Computed values

ThCo2GeAs [I4mm] by r2SCAN => ΔEf -0.7 eV/atom